B₂H₆ on unpassivated, bare Ta(110), coverage 0.81 per nm², reacted: split into 2 × BH2 (on Ta) and 2 × H (on Ta), 4 B-H bonds opened by vdW-DF2 => shortest B(adsorbate)-Ta(surface) bond length 2.32 Å